| crystal | space group | system | functional | remark | result | experimental value |
|---|---|---|---|---|---|---|
| TlK | Cmce, #64 | neutral oxygen in an interstitial position (O$_{i}$), 24-site supercell | HSE06 hybrid DFT | - | calculated widest band gap in the vicinity of the Fermi level 0.449 eV; calculated E$_{gap}$ (HOMO-LUMO) 0.449 eV | - |
| MoMgF$_{5}$ | C2/c, #15 | magnesium-site calcium (Ca$_{Mg}$), 1 in every 4 substituted | DFT (PBEsol) | not the ground state | substitutional energy -1.4 eV | - |
| Ir$_{2}$TaYSb$_{2}$ (110) | Pmn2$_{1}$, #31 | slab thickness = 12.0 Å | r2SCAN meta-GGA | - | conduction band minimum below the vacuum level 3.7 eV | - |
| AgLa$_{2}$As (001) | Cmcm, #63 | slab thickness = 8.8 Å | r2SCAN meta-GGA | - | DOS within ~0.2 eV of E$_{F}$ 0.689 states/eV per atom | - |
| MgGa2Se3Te | C2 | - | r2SCAN meta-GGA | - | mean atomic volume 27 Å^3/atom | - |
| OsRbCsO$_{4}$ | I-4, #82 | - | DFT (PBEsol) | - | conduction-band effective mass 2.91 m₀ | - |
| WNb$_{2}$ | - | (001)-oriented slab, thickness ≈ 10 Å, Mo substituted for the outermost Nb | optPBE-vdW | - | DOS within ~0.2 eV of E$_{F}$ 1.481 states/eV per atom | - |
| Pb$_{3}$O$_{4}$ | Pbam, #55 | - | r2SCAN+SOC | - | calculated widest band gap in the vicinity of the Fermi level 1.331 eV; calculated E$_{gap}$ (HOMO-LUMO) 1.331 eV | Pb3O4 (P42/mbc): band gap = 2.1 eV (diffuse reflectance spectroscopy) |